Calculated properties

Compound & Symmetry & System & measured & Method & Remark & Result \\
\hline
ZrAuCu & P$\bar{6}$m2 & - & - & DFT (LDA) & - & DOS within ~0.4 eV of E$_{F}$ 0.605 states/eV per atom \\
WPd$_{3}$ & Pmmn & (100)-oriented surface, 9.0 Å thick film & - & r2SCAN+SOC & - & workfunction 5.07 eV \\
SrRh$_{2}$Sn$_{2}$ & Cmme & In dopant on a Sn site (In$_{Sn}$) (5-fold site), sublattice concentration 1/12 & - & DFT-r2SCAN & - & DOS within ~0.4 eV of E$_{F}$ 0.514 states/eV per atom \\
scandium(III) sulfide & Fddd & In dopant on a Sc site (In$_{Sc}$) (site 2 of 2), sublattice concentration 1/16 & undoped Sc2S3 (Fddd): band gap = 2.8 eV & rev-vdW-DF2 & - & calculated widest band gap in the vicinity of the Fermi level 0.988 eV; calculated ε(lowest unoccupied) − ε(highest occupied) 0.988 eV \\
GaMoO$_{4}$F & P4/nmm & (100)-oriented surface, 13.6 Å thick film & - & DFT-PBEsol & - & electron affinity 5.00 eV \\
HfTaW$_{2}$Si$_{2}$ & Fmm2 & (110)-oriented surface, 8.7 Å thick film & - & DFT-r2SCAN & - & workfunction 4.05 eV \\
ZnW$_{8}$N$_{9}$ & R3m & large pair separation & - & N12 & doubtful: it includes the strain energy of another functional's geometry & E(pair) − E(isolated defects) 0.018 eV \\
Fe$_{4}$CoAl$_{2}$ & R$\bar{3}$m & (0001)-oriented surface, 5.8 Å thick film & - & HISS & doubtful: it includes the strain energy of another functional's geometry & surface energy σ 2.24 J m⁻² \\
Ru2Co2NiAl5 & - & (11-20) film, about 8 Å thick (on the ordered crystal's own axes), with Ga for the outermost Al & - & DFT (LDA) & - & workfunction 5.08 eV \\
CuCo$_{2}$As$_{2}$O$_{8}$ & P$\bar{1}$ & (001)-oriented surface, 6.2 Å thick film & - & DFT-PBEsol & - & net magnetic moment μ 0.54 μB per atom \\
La$_{4}$AuAg$_{2}$Ga & R$\bar{3}$m & - & - & DFT (LDA) & - & DOS within ~0.2 eV of E$_{F}$ 0.981 states/eV per atom \\
ordered Ta$_{0.25}$Nb$_{0.75}$B & Pm$\bar{3}$m & - & - & DFT-PBEsol & - & bulk modulus B 255 GPa \\
SrNiAs2 & Cmcm & - & - & DFT-r2SCAN & - & cell parameter a 4.430 Å; lattice constant b 16.36 Å; c-axis length 4.413 Å; mass density 6.152 g/cm³; mean nearest-neighbour (NN) spacing 2.591 Å; minimum interatomic distance 2.359 Å \\
Y5P4S & I4/m & (110) surface, 12.5 Å film & - & DFT-r2SCAN & - & surface energy σ 1.35 J m⁻² \\
K$_{2}$LiCrF$_{6}$ & Fm$\bar{3}$m & Ti dopant on a Cr site (Ti$_{Cr}$), sublattice concentration 1/4 & - & DFT-r2SCAN & - & cell spin magnetic moment 10 μB; largest local spin magnetic moment μ$_{spin}$ 2.843 μB \\
BaPtGa$_{2}$ & R$\bar{3}$m & (11$\bar{2}$0)-oriented surface, 8.6 Å thick film & - & DFT-PBEsol & - & DOS within ~0.2 eV of E$_{F}$ 0.848 states/eV per atom \\